Simulation summary

At the r²SCAN level, K2AuIn (space group Cmcm) shows a magnetization M of 0.00 μB/atom. At the optB86b-vdW level, orthorhombic boron trifluoride (BF3) (space group Cmcm, No. 63) shows a magnetization M of 0.00 μB/atom.